Relaxed structures from a DFT study of acetic acid adsorbed on hydroxylated monoclinic ZrO2(001), with 7.5 bridging OH per nm²

They can include metastable forms and reference structures, such as a clean host or a free molecule. Learned potentials proposed many of the starting structures, and made any amorphous part.

A slab (C2H20O74Zr32), relaxed in r2SCAN+rVV10 with the first 36 atoms held:
128
Lattice="10.2553 0 0 0 10.4642 0 0 0 33" pbc="T T F"
H 3.344 1.965 5.001
H 8.471 1.965 5.001
H 3.344 7.197 5
H 8.47 7.197 5.002
O 3.894 1.322 5.456
O 9.021 1.323 5.457
O 3.893 6.554 5.456
O 9.021 6.554 5.457
H 0.603 0.282 5.557
H 5.73 0.278 5.562
H 0.602 5.511 5.561
H 5.73 5.51 5.561
O 4.349 3.903 5.783
O 9.478 3.904 5.783
O 4.349 9.136 5.783
O 9.477 9.136 5.783
O 1.222 0.825 6.076
O 6.349 0.824 6.078
O 1.222 6.057 6.077
O 6.349 6.056 6.077
Zr 3.026 5.014 6.702
Zr 8.153 5.014 6.702
Zr 3.026 10.246 6.702
Zr 8.154 10.246 6.702
Zr 5.121 2.435 6.93
Zr 10.249 2.435 6.93
Zr 5.122 7.667 6.93
Zr 10.249 7.667 6.93
O 1.74 3.493 7.247
O 6.868 3.492 7.246
O 1.74 8.725 7.247
O 6.868 8.724 7.247
O 3.649 1.244 8.036
O 8.777 1.244 8.037
O 3.649 6.476 8.036
O 8.777 6.476 8.037
O 4.065 3.926 8.344
O 9.201 3.925 8.337
O 4.069 9.154 8.333
O 9.197 9.156 8.335
O 0.861 1.639 8.841
O 5.99 1.641 8.841
O 0.866 6.867 8.846
O 5.984 6.874 8.847
Zr 2.49 2.807 9.244
Zr 7.626 2.801 9.237
Zr 2.5 8.032 9.242
Zr 7.625 8.029 9.235
Zr 4.761 0.222 9.668
Zr 9.881 0.224 9.67
Zr 4.755 5.457 9.682
Zr 9.899 5.451 9.681
O 1.318 4.283 10.015
O 6.444 4.294 9.975
O 1.308 9.511 9.987
O 6.44 9.513 9.983
O 3.184 1.339 10.624
O 8.316 1.337 10.622
O 8.321 6.567 10.629
O 3.177 6.569 10.661
O 3.659 3.886 10.939
O 8.795 3.876 10.915
O 3.659 9.106 10.908
O 8.779 9.11 10.917
O 0.41 0.936 11.546
O 5.522 0.92 11.552
O 0.409 6.161 11.579
O 5.527 6.153 11.565
Zr 2.102 10.242 11.848
Zr 2.109 5 11.919
Zr 7.217 4.98 11.867
Zr 7.208 10.218 11.868
Zr 4.347 2.425 12.312
Zr 9.492 2.423 12.304
Zr 4.344 7.643 12.329
Zr 9.443 7.638 12.301
O 6.034 3.509 12.634
O 0.91 3.542 12.689
O 0.843 8.817 12.681
O 5.983 8.796 12.685
O 2.765 1.304 13.22
O 7.918 1.279 13.204
O 7.868 6.513 13.219
O 2.744 6.538 13.326
O 8.354 3.966 13.485
O 3.191 9.231 13.46
O 8.321 9.194 13.505
O 3.258 4.005 13.557
O 5.098 1.719 14.283
O 10.221 1.749 14.318
O 5.07 6.995 14.291
O 10.178 7 14.289
Zr 1.651 8.072 14.529
Zr 6.869 2.745 14.563
Zr 1.738 2.775 14.615
Zr 6.837 8.013 14.632
Zr 3.822 0.201 14.834
Zr 8.932 0.211 14.847
Zr 8.907 5.444 14.85
Zr 3.849 5.48 14.989
O 5.658 4.356 15.257
O 0.467 4.396 15.389
O 0.502 9.68 15.434
O 5.653 9.672 15.44
O 2.487 1.28 15.788
O 7.599 1.302 15.777
O 7.645 6.594 15.794
H 1.15 10.301 15.827
H 1.071 5.006 15.857
O 2.174 6.486 15.87
O 2.99 9.009 15.927
H 6.281 10.274 15.884
H 6.111 4.804 15.992
O 2.907 3.878 16.11
O 8.04 3.886 16.071
O 8.098 9.138 16.097
H 8.59 3.251 16.537
H 8.65 8.469 16.51
H 3.385 3.272 16.68
H 2.454 6.755 16.805
H 3.089 8.698 16.841
O 4.693 6.058 16.925
C 4.392 6.835 17.895
O 3.247 7.314 18.063
H 6.164 7.901 18.31
C 5.511 7.192 18.828
H 6.114 6.312 19.049
H 5.132 7.649 19.737

A slab (C2H20O74Zr32), relaxed in r2SCAN+rVV10 with the first 36 atoms held:
128
Lattice="10.2553 0 0 0 10.4642 0 0 0 33" pbc="T T F"
H 3.344 1.965 5.001
H 8.471 1.965 5.001
H 3.344 7.197 5
H 8.47 7.197 5.002
O 3.894 1.322 5.456
O 9.021 1.323 5.457
O 3.893 6.554 5.456
O 9.021 6.554 5.457
H 0.603 0.282 5.557
H 5.73 0.278 5.562
H 0.602 5.511 5.561
H 5.73 5.51 5.561
O 4.349 3.903 5.783
O 9.478 3.904 5.783
O 4.349 9.136 5.783
O 9.477 9.136 5.783
O 1.222 0.825 6.076
O 6.349 0.824 6.078
O 1.222 6.057 6.077
O 6.349 6.056 6.077
Zr 3.026 5.014 6.702
Zr 8.153 5.014 6.702
Zr 3.026 10.246 6.702
Zr 8.154 10.246 6.702
Zr 5.121 2.435 6.93
Zr 10.249 2.435 6.93
Zr 5.122 7.667 6.93
Zr 10.249 7.667 6.93
O 1.74 3.493 7.247
O 6.868 3.492 7.246
O 1.74 8.725 7.247
O 6.868 8.724 7.247
O 3.649 1.244 8.036
O 8.777 1.244 8.037
O 3.649 6.476 8.036
O 8.777 6.476 8.037
O 4.066 3.924 8.347
O 9.199 3.925 8.338
O 4.07 9.157 8.336
O 9.196 9.156 8.338
O 0.86 1.64 8.845
O 5.991 1.638 8.84
O 0.862 6.87 8.845
O 5.988 6.869 8.844
Zr 2.491 2.803 9.247
Zr 7.625 2.8 9.237
Zr 2.497 8.034 9.239
Zr 7.624 8.031 9.239
Zr 4.757 0.227 9.674
Zr 9.883 0.223 9.674
Zr 4.757 5.457 9.677
Zr 9.896 5.453 9.679
O 1.32 4.284 10.008
O 6.44 4.282 9.989
O 1.308 9.514 9.992
O 6.435 9.512 9.992
O 3.184 1.341 10.631
O 8.316 1.34 10.624
O 3.188 6.571 10.628
O 8.32 6.567 10.629
O 8.793 3.878 10.92
O 3.657 9.115 10.912
O 8.78 9.111 10.92
O 3.66 3.886 10.952
O 0.402 0.928 11.564
O 5.528 0.933 11.559
O 0.407 6.154 11.575
O 5.534 6.162 11.56
Zr 2.107 5 11.906
Zr 7.214 4.983 11.873
Zr 2.09 10.226 11.871
Zr 7.214 10.223 11.873
Zr 4.341 2.42 12.326
Zr 9.485 2.427 12.303
Zr 9.457 7.644 12.307
Zr 4.352 7.66 12.302
O 0.904 3.542 12.692
O 6.013 3.533 12.674
O 0.858 8.791 12.681
O 5.998 8.804 12.694
O 2.758 1.299 13.23
O 7.92 1.284 13.214
O 2.787 6.543 13.224
O 7.869 6.517 13.221
O 8.348 3.967 13.494
O 3.201 9.218 13.484
O 8.335 9.202 13.509
O 3.233 3.991 13.591
O 5.094 1.721 14.311
O 10.217 1.768 14.337
O 5.068 7.019 14.307
O 10.166 7.003 14.3
Zr 1.705 2.795 14.629
Zr 6.863 2.752 14.587
Zr 1.686 8.005 14.581
Zr 6.848 8.013 14.629
Zr 3.802 0.203 14.847
Zr 8.948 0.205 14.853
Zr 8.913 5.445 14.854
Zr 3.832 5.514 14.937
O 0.5 4.443 15.407
O 5.644 4.352 15.356
O 0.531 9.666 15.433
O 5.633 9.652 15.446
H 1.127 5.156 15.696
O 2.25 6.447 15.72
O 2.494 1.322 15.797
O 7.61 1.297 15.78
O 7.622 6.572 15.796
H 1.149 10.249 15.911
H 6.258 10.245 15.906
H 6.175 4.844 16.004
O 8.071 3.879 16.08
O 2.993 9.047 16.056
O 8.102 9.133 16.095
O 2.968 3.886 16.22
H 3.579 3.168 16.425
H 3.646 8.426 16.398
H 8.62 3.237 16.537
H 8.646 8.461 16.515
O 4.571 6.276 17.003
H 2.948 4.685 17.528
C 4 6.17 18.101
O 3.114 5.26 18.366
H 5.29 7.525 19.106
H 3.581 7.972 19.081
C 4.279 7.138 19.199
H 4.108 6.689 20.174

A slab (C2H20O74Zr32), relaxed in r2SCAN+rVV10 with the first 36 atoms held:
128
Lattice="10.2553 0 0 0 10.4642 0 0 0 33" pbc="T T F"
H 3.344 1.965 5.001
H 8.471 1.965 5.001
H 3.344 7.197 5
H 8.47 7.197 5.002
O 3.894 1.322 5.456
O 9.021 1.323 5.457
O 3.893 6.554 5.456
O 9.021 6.554 5.457
H 0.603 0.282 5.557
H 5.73 0.278 5.562
H 0.602 5.511 5.561
H 5.73 5.51 5.561
O 4.349 3.903 5.783
O 9.478 3.904 5.783
O 4.349 9.136 5.783
O 9.477 9.136 5.783
O 1.222 0.825 6.076
O 6.349 0.824 6.078
O 1.222 6.057 6.077
O 6.349 6.056 6.077
Zr 3.026 5.014 6.702
Zr 8.153 5.014 6.702
Zr 3.026 10.246 6.702
Zr 8.154 10.246 6.702
Zr 5.121 2.435 6.93
Zr 10.249 2.435 6.93
Zr 5.122 7.667 6.93
Zr 10.249 7.667 6.93
O 1.74 3.493 7.247
O 6.868 3.492 7.246
O 1.74 8.725 7.247
O 6.868 8.724 7.247
O 3.649 1.244 8.036
O 8.777 1.244 8.037
O 3.649 6.476 8.036
O 8.777 6.476 8.037
O 4.066 3.923 8.347
O 9.199 3.925 8.339
O 4.07 9.157 8.336
O 9.196 9.156 8.338
O 0.86 1.64 8.845
O 5.991 1.637 8.84
O 0.862 6.87 8.845
O 5.988 6.869 8.844
Zr 2.491 2.803 9.247
Zr 7.625 2.799 9.238
Zr 2.498 8.033 9.239
Zr 7.624 8.03 9.239
Zr 4.757 0.227 9.674
Zr 9.883 0.222 9.674
Zr 4.758 5.457 9.677
Zr 9.896 5.453 9.679
O 1.32 4.284 10.008
O 6.44 4.282 9.989
O 1.308 9.513 9.993
O 6.435 9.511 9.993
O 3.184 1.34 10.631
O 8.316 1.339 10.624
O 3.188 6.57 10.628
O 8.32 6.566 10.629
O 8.793 3.877 10.92
O 3.657 9.114 10.913
O 8.78 9.111 10.921
O 3.661 3.885 10.953
O 0.402 0.928 11.564
O 5.528 0.932 11.56
O 0.408 6.153 11.575
O 5.534 6.161 11.56
Zr 2.108 5 11.906
Zr 7.214 4.982 11.873
Zr 2.091 10.225 11.872
Zr 7.214 10.223 11.874
Zr 4.341 2.419 12.326
Zr 9.485 2.426 12.304
Zr 9.458 7.643 12.307
Zr 4.352 7.659 12.303
O 0.905 3.541 12.692
O 6.013 3.532 12.674
O 0.859 8.79 12.682
O 5.998 8.803 12.695
O 2.758 1.298 13.23
O 7.92 1.283 13.215
O 2.787 6.542 13.225
O 7.87 6.516 13.222
O 8.348 3.967 13.494
O 3.201 9.217 13.485
O 8.335 9.201 13.51
O 3.233 3.99 13.592
O 5.094 1.72 14.311
O 10.217 1.767 14.337
O 5.068 7.018 14.308
O 10.167 7.002 14.302
Zr 1.705 2.794 14.629
Zr 6.863 2.751 14.587
Zr 1.687 8.003 14.583
Zr 6.849 8.012 14.63
Zr 3.803 0.202 14.848
Zr 8.948 0.204 14.854
Zr 8.914 5.444 14.855
Zr 3.832 5.513 14.938
O 0.501 4.442 15.408
O 5.645 4.351 15.356
O 0.531 9.665 15.434
O 5.634 9.652 15.447
H 1.128 5.155 15.698
O 2.252 6.447 15.723
O 2.494 1.321 15.797
O 7.61 1.295 15.781
O 7.622 6.571 15.798
H 1.149 10.247 15.912
H 6.258 10.244 15.907
H 6.176 4.844 16.002
O 8.072 3.878 16.081
O 2.993 9.047 16.057
O 8.102 9.132 16.096
O 2.968 3.884 16.219
H 3.579 3.164 16.423
H 3.643 8.426 16.404
H 8.621 3.236 16.538
H 8.646 8.46 16.515
O 4.575 6.267 17.006
H 2.951 4.679 17.528
C 4.019 6.148 18.11
O 3.125 5.245 18.372
H 5.346 7.459 19.125
H 3.646 7.94 19.129
C 4.328 7.09 19.223
H 4.161 6.625 20.191

A slab (C2H20O74Zr32), relaxed in r2SCAN+rVV10 with the first 36 atoms held:
128
Lattice="10.2553 0 0 0 10.4642 0 0 0 33" pbc="T T F"
H 3.344 1.965 5.001
H 8.471 1.965 5.001
H 3.344 7.197 5
H 8.47 7.197 5.002
O 3.894 1.322 5.456
O 9.021 1.323 5.457
O 3.893 6.554 5.456
O 9.021 6.554 5.457
H 0.603 0.282 5.557
H 5.73 0.278 5.562
H 0.602 5.511 5.561
H 5.73 5.51 5.561
O 4.349 3.903 5.783
O 9.478 3.904 5.783
O 4.349 9.136 5.783
O 9.477 9.136 5.783
O 1.222 0.825 6.076
O 6.349 0.824 6.078
O 1.222 6.057 6.077
O 6.349 6.056 6.077
Zr 3.026 5.014 6.702
Zr 8.153 5.014 6.702
Zr 3.026 10.246 6.702
Zr 8.154 10.246 6.702
Zr 5.121 2.435 6.93
Zr 10.249 2.435 6.93
Zr 5.122 7.667 6.93
Zr 10.249 7.667 6.93
O 1.74 3.493 7.247
O 6.868 3.492 7.246
O 1.74 8.725 7.247
O 6.868 8.724 7.247
O 3.649 1.244 8.036
O 8.777 1.244 8.037
O 3.649 6.476 8.036
O 8.777 6.476 8.037
O 4.065 3.926 8.344
O 9.201 3.925 8.337
O 4.069 9.154 8.333
O 9.197 9.156 8.335
O 0.861 1.639 8.841
O 5.99 1.641 8.841
O 0.866 6.868 8.846
O 5.984 6.874 8.847
Zr 2.49 2.807 9.244
Zr 7.626 2.801 9.237
Zr 2.5 8.032 9.242
Zr 7.624 8.029 9.235
Zr 4.761 0.222 9.668
Zr 9.88 0.224 9.67
Zr 4.755 5.457 9.682
Zr 9.899 5.451 9.681
O 1.318 4.283 10.015
O 6.444 4.294 9.975
O 1.308 9.511 9.987
O 6.44 9.513 9.983
O 3.184 1.339 10.624
O 8.315 1.337 10.622
O 8.321 6.567 10.629
O 3.177 6.569 10.661
O 3.659 3.886 10.939
O 8.795 3.876 10.915
O 3.659 9.106 10.908
O 8.779 9.11 10.916
O 0.41 0.936 11.546
O 5.522 0.92 11.552
O 0.409 6.161 11.579
O 5.527 6.154 11.565
Zr 2.103 10.242 11.847
Zr 2.109 5 11.919
Zr 7.217 4.98 11.867
Zr 7.208 10.218 11.868
Zr 4.347 2.425 12.312
Zr 9.492 2.423 12.304
Zr 4.343 7.643 12.329
Zr 9.443 7.639 12.301
O 6.034 3.509 12.634
O 0.91 3.541 12.689
O 0.843 8.817 12.68
O 5.982 8.796 12.685
O 2.765 1.304 13.22
O 7.918 1.279 13.204
O 7.867 6.514 13.219
O 2.744 6.539 13.326
O 8.354 3.966 13.485
O 3.191 9.231 13.46
O 8.322 9.194 13.505
O 3.258 4.005 13.557
O 5.098 1.719 14.284
O 10.221 1.749 14.317
O 5.07 6.995 14.292
O 10.177 7.001 14.289
Zr 1.651 8.072 14.528
Zr 6.869 2.745 14.564
Zr 1.738 2.775 14.615
Zr 6.837 8.014 14.632
Zr 3.822 0.201 14.834
Zr 8.932 0.211 14.847
Zr 8.906 5.444 14.85
Zr 3.849 5.48 14.99
O 5.659 4.356 15.258
O 0.466 4.396 15.388
O 0.503 9.68 15.433
O 5.654 9.672 15.44
O 2.487 1.279 15.788
O 7.599 1.302 15.777
O 7.644 6.594 15.794
H 1.15 10.301 15.827
H 1.071 5.007 15.856
O 2.173 6.485 15.868
O 2.99 9.008 15.927
H 6.281 10.274 15.884
H 6.111 4.805 15.992
O 2.907 3.878 16.11
O 8.04 3.886 16.071
O 8.099 9.138 16.096
H 8.59 3.252 16.538
H 8.652 8.469 16.509
H 3.385 3.271 16.68
H 2.451 6.753 16.804
H 3.089 8.697 16.84
O 4.69 6.056 16.927
C 4.383 6.826 17.901
O 3.239 7.307 18.065
H 6.175 7.856 18.332
C 5.496 7.17 18.847
H 6.074 6.28 19.089
H 5.112 7.646 19.745

A slab (C2H20O74Zr32), relaxed in r2SCAN+rVV10 with the first 36 atoms held:
128
Lattice="10.2553 0 0 0 10.4642 0 0 0 33" pbc="T T F"
H 3.344 1.965 5.001
H 8.471 1.965 5.001
H 3.344 7.197 5
H 8.47 7.197 5.002
O 3.894 1.322 5.456
O 9.021 1.323 5.457
O 3.893 6.554 5.456
O 9.021 6.554 5.457
H 0.603 0.282 5.557
H 5.73 0.278 5.562
H 0.602 5.511 5.561
H 5.73 5.51 5.561
O 4.349 3.903 5.783
O 9.478 3.904 5.783
O 4.349 9.136 5.783
O 9.477 9.136 5.783
O 1.222 0.825 6.076
O 6.349 0.824 6.078
O 1.222 6.057 6.077
O 6.349 6.056 6.077
Zr 3.026 5.014 6.702
Zr 8.153 5.014 6.702
Zr 3.026 10.246 6.702
Zr 8.154 10.246 6.702
Zr 5.121 2.435 6.93
Zr 10.249 2.435 6.93
Zr 5.122 7.667 6.93
Zr 10.249 7.667 6.93
O 1.74 3.493 7.247
O 6.868 3.492 7.246
O 1.74 8.725 7.247
O 6.868 8.724 7.247
O 3.649 1.244 8.036
O 8.777 1.244 8.037
O 3.649 6.476 8.036
O 8.777 6.476 8.037
O 4.074 3.925 8.337
O 9.193 3.926 8.344
O 4.069 9.156 8.335
O 9.197 9.154 8.333
O 0.863 1.64 8.84
O 5.988 1.64 8.841
O 0.856 6.874 8.847
O 5.993 6.868 8.846
Zr 2.498 2.801 9.237
Zr 7.617 2.807 9.244
Zr 2.497 8.029 9.234
Zr 7.628 8.032 9.243
Zr 4.753 0.225 9.67
Zr 9.888 0.222 9.668
Zr 4.771 5.451 9.681
Zr 9.883 5.457 9.682
O 1.317 4.294 9.976
O 6.446 4.284 10.014
O 1.312 9.513 9.983
O 6.436 9.512 9.987
O 3.188 1.337 10.622
O 8.312 1.339 10.625
O 3.193 6.567 10.629
O 8.305 6.57 10.662
O 3.668 3.877 10.915
O 8.786 3.887 10.939
O 3.651 9.11 10.917
O 8.787 9.107 10.908
O 5.538 0.936 11.546
O 0.395 0.921 11.551
O 0.399 6.154 11.565
O 5.537 6.161 11.579
Zr 7.23 10.243 11.848
Zr 2.089 4.98 11.867
Zr 7.237 5 11.919
Zr 2.081 10.219 11.868
Zr 4.364 2.424 12.304
Zr 9.475 2.425 12.312
Zr 4.316 7.639 12.301
Zr 9.471 7.643 12.329
O 0.906 3.509 12.634
O 6.038 3.542 12.689
O 0.855 8.797 12.685
O 5.971 8.817 12.681
O 2.79 1.279 13.204
O 7.892 1.305 13.22
O 2.74 6.514 13.218
O 7.872 6.539 13.326
O 3.227 3.967 13.485
O 3.194 9.194 13.505
O 8.319 9.232 13.46
O 8.385 4.005 13.557
O 5.093 1.749 14.318
O 10.226 1.719 14.284
O 5.05 7.001 14.289
O 10.198 6.995 14.291
Zr 6.779 8.072 14.529
Zr 1.741 2.745 14.563
Zr 6.866 2.776 14.615
Zr 1.71 8.014 14.631
Zr 3.805 0.211 14.847
Zr 8.95 0.202 14.834
Zr 3.779 5.444 14.85
Zr 8.977 5.481 14.989
O 0.531 4.357 15.258
O 5.595 4.397 15.389
O 0.526 9.673 15.439
O 5.63 9.681 15.434
O 2.471 1.302 15.776
O 7.614 1.28 15.788
O 2.517 6.594 15.794
H 6.278 10.301 15.827
H 6.199 5.007 15.857
O 7.302 6.487 15.87
O 8.117 9.009 15.927
H 1.154 10.276 15.881
H 0.984 4.806 15.991
O 2.913 3.886 16.071
O 8.036 3.878 16.11
O 2.97 9.139 16.097
H 3.463 3.251 16.537
H 3.521 8.469 16.511
H 8.513 3.273 16.681
H 7.582 6.755 16.805
H 8.214 8.702 16.842
O 9.821 6.061 16.924
C 9.523 6.846 17.888
O 8.375 7.317 18.061
H 1.011 7.962 18.287
C 0.391 7.225 18.806
H 1.026 6.363 19.006
H 0.014 7.661 19.727
